Ti8CN3 (space group C2/m)
functional: r²SCAN
remark: the magnetic order is undecided
net magnetic moment μ: 0.19 Bohr magnetons per atom

rhombohedral Hf2 N3 Ti2 (space group R3̄m)
functional: r²SCAN
net magnetic moment μ: 0.00 Bohr magnetons per atom

monoclinic Hf4 N1 Y1 (space group C2/c)
functional: r²SCAN
net magnetic moment μ: 0.00 Bohr magnetons per atom

MgIn2GeN4 (space group I-42m)
functional: HSE06+D3
net magnetic moment μ: 0.00 Bohr magnetons per atom

orthorhombic P2 Sc3 (space group Pnma)
functional: r²SCAN+rVV10
net magnetic moment μ: 0.00 Bohr magnetons per atom

monoclinic I1 S1 Sr1 (space group C2/m)
functional: r²SCAN+rVV10
net magnetic moment μ: 0.00 Bohr magnetons per atom

orthorhombic Al4 Ba1 Pd1 (space group Pmma)
functional: r²SCAN
net magnetic moment μ: 0.00 Bohr magnetons per atom

Ca2InOsO6 (space group P21/c)
functional: r²SCAN
net magnetic moment μ: 0.00 Bohr magnetons per atom

monoclinic Au4 Ga2 Na1 (space group P2₁/c)
functional: r²SCAN
net magnetic moment μ: 0.00 Bohr magnetons per atom

Heusler LiNi₂Ge
functional: r²SCAN
remark: the magnetic order is undecided
net magnetic moment μ: 0.06 Bohr magnetons per atom

TiSnO4 (space group I41md)
functional: HSE06
net magnetic moment μ: 0.00 Bohr magnetons per atom

rhombohedral Ba3 Bi1 Na1 O6 (space group R3̄c)
functional: r²SCAN
net magnetic moment μ: 0.00 Bohr magnetons per atom